| Formula | Space group | Case | Theory | Result |
|---|---|---|---|---|
| In7AlAs6Sb2 | Pm | neutral As vacancy (site 6 of 6), 32-atom cell, from the pure elements | PET-MAD-S 1.6 (machine-learned potential) | E_form 2.65 eV |
| BiCuSeO | P4/nmm | P_O, 1 out of 8 | GGA-PBE | calculated E_LUMO − E_HOMO 0.000 eV |
| Si2CN4 | Aea2 | - | GGA-PBEsol | calculated largest gap near EF 4.308 eV; calculated E_LUMO − E_HOMO 4.308 eV |
| CdZn3S2Te2 | Cmm2 | As_Te, 25% As doping | r²SCAN | a-axis lattice constant 7.869 angstrom; length of lattice vector b 8.326 angstrom; c lattice constant 5.955 angstrom; average nearest-neighbor distance at the 4-coordinate dopant site 2.458 angstrom; ΔV_atom/V_atom -3.514 % |